Calculations on In substituting for Mg in CaMg2Rh (space group Pnma) (1 in 16) with HSE03 yield a density of states N(E) averaged over approximately E_F ± 0.4 eV of 0.427 states/eV per atom. With HSE06, we obtain for the (11-20) surface of CaMgCu2P2 (space group P-3m1) (5.9 Å film) an electron affinity χ of 3.55 eV. Calculations on the (10-10) Zr6ZnSb2 surface (space group P-62m) (film 13.2 angstroms in thickness) with r²SCAN yield a γ_surf of 1.68 J/m^2. Calculations on MgP2 (space group Pna2_1) with WC yield a hole conductivity effective mass (directional harmonic mean) of 0.789 m_e. With PBEsol, we obtain for germanium-site aluminum (site 2 of 2) in MnFe2Ge3 (space group Cmmm) (substituted fraction x = 1/18) a density of states N(E) averaged over approximately E_F ± 0.4 eV of 0.626 states/eV per atom, a spin polarisation near the Fermi level of -42.63 %, a net μ_spin per cell of 27.84 μB and a largest single-site spin moment (m_max) of 1.872 μB. With PBEsol, we obtain for the (010) surface of Tl5Cl3Br2 (space group C2/m) (4.4 Å film) a γ_surf of 0.11 J/m^2. Calculations on the (100) surface of NbAsO5 (space group P4/n) (9.9 Å film) with PBEsol yield a calculated bandgap energy of 2.18 eV. Calculations on neutral antisite platinum on the silver sublattice in PtAgCuAl3 (space group Pmm2) (calculated in a cell of 24 atoms) with r²SCAN yield a density of states N(E) averaged over approximately E_F ± 0.4 eV of 0.378 states/eV per atom. Calculations on KNa2CrO4 (space group I-42m) with PBEsol yield a transverse acoustic velocity v_T in polycrystalline form of 2.541 km s⁻¹ and a Debye temperature from elastic constants of 345.1 K. With r2SCAN+D3(BJ), we obtain for S substituting for Se (site 2 of 3) in Na2GeSe3 (space group P21/c) (1 in 12) (remark: doubtful: it includes the strain energy of another functional's geometry) an energy of substitution of -0.26 eV. Calculations on neutral oxygen at an interstitial site in ordered In0.4Al0.6P0.4Sb0.6 (space group Cm) (30-atom supercell, elemental reference states) with MS-PBEl (remark: doubtful: it includes the strain energy of another functional's geometry) yield a formation energy of -2.92 eV. With r²SCAN, we obtain for MgZr5In6 (space group P-1) a length of lattice vector a of 5.454 angstrom, a unit-cell parameter b of 6.276 angstrom and a c lattice constant of 8.275 angstrom. With r²SCAN, we obtain for the (001) YAgSSe surface (space group P2_1) (film 13.0 angstroms in thickness) a γ_surf of 0.56 J/m^2. With PBEsol, we obtain for Cs2RbCrF6 (space group Fm-3m) a magnetic moment per atom of 0.30 μB/atom. With HSE06+D3(BJ), we obtain for VPt3Te8 (space group P-3m1) a largest single-site spin moment (m_max) of 2.088 μB. With rVV10, we obtain for a 2D form of W3S4Te2 (space group Cm) (2-layer-thick film) a cleaving energy of 0.56 J/m^2.